Calculated properties

Crystal  Symmetry  Theory  Computed band gap [eV]
rhombohedral barium orthotellurate  R$\bar{3}$, No. 148  HSE06 hybrid DFT  5.2
monoclinic Sr$_2$La$_2$MgRu$_3$O$_{12}$  P2$_1$/c, No. 14  HSE06 hybrid DFT  0.8
monoclinic rubidium pentahydrogen diphosphate  C2/c, No. 15  HSE06 hybrid DFT  7.6
tetragonal LiCdWF$_8$  I$\bar{4}$, No. 82  HSE06 hybrid DFT  3.2
monoclinic Cs$_2$Tl$_3$InBr$_6$  C2/m, No. 12  HSE06 hybrid DFT  3.1
rhombohedral Ba$_8$RhAs$_3$Cl$_4$  R$\bar{3}$m, No. 166  HSE06 hybrid DFT  1.9
tetragonal Pt$_3$ZnAl$_2$  P4/mmm, No. 123  r2SCAN meta-GGA  0.0
rhombohedral ordered TlBr$_{0.2}$Cl$_{0.8}$  R$\bar{3}$m, No. 166  HSE06 hybrid DFT  2.9
La5InSe4  I4/m  HSE06 hybrid DFT  0.0
monoclinic Cs$_3$NpBr$_6$  P2$_1$/c, No. 14  r2SCAN+rVV10  1.9
RhIr2Zn3Ga3  P-62m  r2SCAN meta-GGA  0.0
tetragonal AgSb$_2$As  P4mm, No. 99  HSE06 hybrid DFT  0.0